Computed values

At the LAK on r2SCAN geometries level, an O atom (bonded to 1 In, 1 Ga and 1 Zn; 2.73 Å from the defect) at an O vacancy holding two H (charge +2; as one H on metal and a hydroxyl; the missing O was bonded to 3 In and 1 Zn; nearest metals In at 1.8 Å, Zn at 2.0 Å, In at 2.4 Å, In at 2.6 Å and Ga at 3.5 Å) in glassy InGaZnO4 (remark: such values missed their lab check; a learned potential made the glass; includes a lasting rearrangement of the glass) shows a ¹⁷O quadrupolar coupling constant C_Q of 4.09 MHz. At the r2SCAN+rVV10 on rev-vdW-DF2 geometries level, an ordered monolayer of the aminosilane C15H35NSi (O-H* + R-SiMe2(NMe2) → O-SiMe2R* + HNMe2, R = undecyl) on hydroxylated α-quartz SiO2(0001) (9.7 geminal silanols/nm²) (areal density 3.25 nm⁻², 2-molecule supercell) (remark: this kind of calculation missed its lab check; such changes were mostly too negative) shows a vacuum level shift ΔE_vac on coating, excluding band bending of -1.32 eV.